First-principles data

crystal, symmetry, system, functional, result
Ga2Ge2O7, "C2/m, monoclinic", -, "a calculation of effective masses (r²SCAN on HSE06's structure, without spin-orbit coupling)", holes' distance to the next band at their edge 0.18 eV
InGa18AlN20, "Pmm2, orthorhombic", "temperature: 300, bands: hse06, carriers: holes, doping: 19", phonons at Γ and the response to a field (r²SCAN), "static permittivity, as AMSET was given it 10.0; polar phonon's effective energy 89 meV"
Sr2RhMoO6, "I4/m, tetragonal", -, "HSE06, on the structure from r²SCAN+U", electronic permittivity 6.47
LuCu6Ta7O22, C2, -, r²SCAN+U, volume 12.0 Å³/atom